Simulation summary

Formula & Space group & System & Functional & Result & experiment \\
\hline
orthorhombic SrAlSbTe4 & #62 & - & r²SCAN & density 4.69 g/cm³; energy above competing phases 48 meV/atom; cohesive energy 3.23 eV/atom & - \\
orthorhombic SrPtAl2 & #63 & - & PBE & density 6.20 g/cm³; energy above competing phases -54 meV/atom; cohesive energy 4.31 eV/atom; states at Fermi level 0.47 per eV per atom & - \\
orthorhombic SrPtIn4 & #63 & - & r²SCAN & density 8.34 g/cm³; energy above competing phases -1 meV/atom; cohesive energy 3.46 eV/atom; states at Fermi level 0.32 per eV per atom & - \\
LiIrF4 & P21/c & - & r2SCAN+rVV10 & density 6.97 g/cm³; energy above competing phases 62 meV/atom; cohesive energy 4.22 eV/atom & - \\
orthorhombic NiBeP & #62 & - & r²SCAN & density 4.80 g/cm³; energy above competing phases 86 meV/atom; cohesive energy 4.31 eV/atom; states at Fermi level 0.41 per eV per atom & - \\
rhombohedral ordered K0.5Li2.5P & #166 & - & r²SCAN & density 1.65 g/cm³; energy above competing phases 61 meV/atom; cohesive energy 2.61 eV/atom & - \\
monoclinic Ag2HfTe3 & #12 & - & r2SCAN+rVV10 & density 7.82 g/cm³; energy above competing phases 23 meV/atom; cohesive energy 3.93 eV/atom & - \\
tetragonal UAsS & #139 & - & r²SCAN & density 8.91 g/cm³; energy above competing phases 22 meV/atom; cohesive energy 5.22 eV/atom; states at Fermi level 0.82 per eV per atom & UAsS (PbFCl type, P4/nmm): density 9.326 g/cm³ (X-ray diffraction) \\
monoclinic Cd3Mn2O5 & #12 & - & r2SCAN+U & density 7.14 g/cm³ & - \\
cubic Co7Al & #229 & - & r²SCAN & density 8.14 g/cm³; energy above competing phases 12 meV/atom; cohesive energy 4.71 eV/atom; states at Fermi level 0.67 per eV per atom & - \\
monoclinic RaSr2Bi2 & #15 & - & r2SCAN+rVV10 & density 5.59 g/cm³; energy above competing phases 95 meV/atom; cohesive energy 3.13 eV/atom & - \\
Y4Sn3 & I-43d & - & PBE & density 5.87 g/cm³; energy above competing phases 11 meV/atom; cohesive energy 4.53 eV/atom; states at Fermi level 0.15 per eV per atom & - \\
SrSnF6 & R-3 & - & r²SCAN & density 3.34 g/cm³; cohesive energy 4.61 eV/atom & - \\
cubic Rb2BaOsO6 & #225 & - & r²SCAN & density 5.59 g/cm³; energy above competing phases 4 meV/atom; cohesive energy 4.66 eV/atom & - \\
tetragonal Tl2MnSe4 & #122 & - & r²SCAN & density 5.83 g/cm³; energy above competing phases 85 meV/atom; cohesive energy 2.92 eV/atom & - \\
SrCaOs4As4 & P4/mmm & no spin & r²SCAN & density 10.27 g/cm³; cohesive energy 5.17 eV/atom; states at Fermi level 0.38 per eV per atom & - \\
cubic MgIr & #221 & - & r²SCAN & density 12.19 g/cm³; cohesive energy 4.71 eV/atom; states at Fermi level 0.747 per eV per atom & - \\
rhombohedral Ba2SrV2O8 & #160 & - & r²SCAN & density 4.96 g/cm³; energy above competing phases 9 meV/atom; cohesive energy 6.05 eV/atom & - \\
monoclinic Ca2MnO3 & #12 & - & r2SCAN+U & density 3.96 g/cm³; energy above competing phases 23 meV/atom & - \\
tetragonal dibismuth tetroxide & #88 & - & r2SCAN+D4 & density 9.47 g/cm³; energy above competing phases 67 meV/atom & - \\
tetragonal Fe2Si3 & #116 & - & r²SCAN & density 5.56 g/cm³; energy above competing phases 106 meV/atom; cohesive energy 4.84 eV/atom & - \\
tetragonal MgTiN2 & #141 & ISPIN = 1 & r²SCAN & density 4.29 g/cm³; cohesive energy 5.52 eV/atom & - \\
orthorhombic Li4MnNH3 & #59 & - & r2SCAN+rVV10 & density 2.08 g/cm³; cohesive energy 2.90 eV/atom; states at Fermi level 0.063 per eV per atom & - \\
hexagonal Ba5Sb3Cl & #193 & - & PBE & density 5.14 g/cm³; energy above competing phases -49 meV/atom; cohesive energy 3.48 eV/atom & - \\
hexagonal CrIr2Zn & #194 & - & r²SCAN & density 15.20 g/cm³; energy above competing phases 84 meV/atom; cohesive energy 4.99 eV/atom; states at Fermi level 0.58 per eV per atom & - \\
hexagonal LuZnGa & #186 & - & r²SCAN & density 9.17 g/cm³; energy above competing phases -82 meV/atom; cohesive energy 3.50 eV/atom; states at Fermi level 0.14 per eV per atom & - \\
orthorhombic EuHfO3 & - & - & r²SCAN & density 9.30 g/cm³; energy above competing phases -51 meV/atom; cohesive energy 7.03 eV/atom & - \\
cubic LiCrMnGe & #216 & - & r²SCAN & density 5.52 g/cm³; cohesive energy 3.26 eV/atom; states at Fermi level 0.364 per eV per atom & - \\
cubic ZrAg2Zn & #225 & - & PBE & density 8.55 g/cm³; energy above competing phases 52 meV/atom; cohesive energy 3.19 eV/atom; states at Fermi level 0.38 per eV per atom & - \\
tetragonal UAsN & #129 & - & r2SCAN+rVV10 & density 11.17 g/cm³; energy above competing phases 182 meV/atom; cohesive energy 5.75 eV/atom; states at Fermi level 0.74 per eV per atom & - \\
monoclinic lanthanum orthoantimonate & #13 & - & r²SCAN & density 6.37 g/cm³; cohesive energy 5.51 eV/atom & - \\
cubic PdSnS & #198 & - & PBE & density 7.13 g/cm³; energy above competing phases -20 meV/atom; cohesive energy 3.80 eV/atom & - \\